According to r²SCAN, mixed-valence perovskite AuCl3Cs has an ε_∞ (r2SCAN) of 6.16.

According to r²SCAN, BaO6V2 (C222, #21) has an ε_∞ (r2SCAN) of 3.60.

At the r²SCAN level, As8P8Te4 (P-1, #2) shows an ε_∞ (r2SCAN) of 8.10.

According to r²SCAN, Ruddlesden–Popper Cl2Cs2I2Pb has an ε_∞ (r2SCAN) of 3.50.